Simulation summary

r2SCAN meta-GGA gives Ni at the Σ3 (111)[1-10] symmetric tilt grain boundary in fcc Al (most stable site, one solute atom per 0.83 nm²) (remark: may depend on the cell's size) a shortest Ni-Al distance from the solute of 2.74 Å, a QTAIM charge of the Ni solute of -1.13 e and a Voronoi volume of the Ni solute of 14.8 Å^3.